crystal & space group & system & functional & remark & result & expt. \\
\hline
HfTaC$_{2}$ & No. 123 & (1 1 0) surface, 9.1 Å film & BLYP & - & average DOS within approximately ±0.2 eV of the Fermi level 0.226 states/eV per atom & - \\
ZrGeO4 & F222 & - & DFT (PBEsol) & - & CBM effective mass 0.60 m0 & - \\
CoAl$_{3}$ & No. 166 & (11$\bar{2}$0) surface, 7.0 Å film & DFT (r2SCAN) & doubtful & work function Φ 4.21 eV & - \\
silver & No. 166 & Au substitutional (AuAg) (site 1 of 2), 8.33% Au & DFT (PBEsol) & - & average DOS within approximately ±0.4 eV of the Fermi level 0.282 states/eV per atom & - \\
hcp copper & No. 194 & (0001) surface, 8.3 Å film & PBE+D3 & - & work function Φ 4.43 eV & Cu (fcc, Fm-3m): work function 4.4 eV (polycrystal) \\
Ti$_{2}$CN & No. 166 & - & DFT (PBE) & - & a-axis lattice constant 3.032 Å; cell parameter along the c axis 14.89 Å & - \\
Bi2Te3-type indium(III) telluride & - & two-dimensional (2D) nanosheet, 2 layers & DFT (PBE) & - & work function Φ 5.14 eV & - \\
TaN & - & (11-20) film, about 10 Å thick, with V for the outermost Ta & DFT (PBE) & - & average DOS within approximately ±0.2 eV of the Fermi level 0.272 states/eV per atom; spin polarisation near the Fermi level -0.88 %; highest spin moment of any atom 1.252 μB & - \\
germanium & - & (0 0 1) surface, 5.7 Å film, hydrogen-capped & DFT-LDA & - & VBM depth below vacuum 5.13 eV & - \\
4H-zinc selenide & - & (10$\bar{1}$0) surface, 3.4 Å film & DFT (PBEsol) & - & VBM depth below vacuum 5.77 eV & ZnSe (F-43m): ionisation energy 6.7 eV (approximate value) \\
V$_{3}$WC$_{4}$ & No. 221 & B atom occupying a C lattice site ($\mathrm{B_{C}}$) (next to 6 V), 12.5% B & DFT (PBEsol) & - & average DOS within approximately ±0.4 eV of the Fermi level 0.494 states/eV per atom & - \\
Ti$_{2}$SiGe & No. 10 & (1 1 0) surface, 6.8 Å film & DFT (r2SCAN) & - & average DOS within approximately ±0.2 eV of the Fermi level 0.677 states/eV per atom & - \\
ZnCdGeSiO$_{6}$ & No. 146 & - & rSCAN & - & CBM effective mass 0.26 m0 & - \\
3R-molybdenum disulphide & - & two-dimensional (2D) nanosheet, 1 layer & DFT-LDA & - & electron affinity χ 4.30 eV & MoS2 (P63/mmc): electron affinity 4 eV \\
SnSiC$_{2}$ & No. 156 & - & SCAN & - & computed largest gap near E$_{F}$ 1.459 eV; computed energy separation between the highest filled and lowest empty states 1.459 eV & - \\
monoclinic GaAlO$_{3}$ & No. 12 & (1 0 0) surface, 5.8 Å film & DFT-LDA & - & VBM depth below vacuum 7.08 eV & - \\